Ba3ScSbTeS3 (P-3) by r2SCAN+rVV10 -> B0 35 GPa